First-principles data

[r2SCAN meta-GGA] substitutional Ge on the Ta site in amorphous Ni₅₀Ta₅₀, mean over sites (remark: not checked against measurements; a learned potential made the glass; only 2 sites gave a value): substitution energy (against bulk Ge and bulk Ta) = -0.56 eV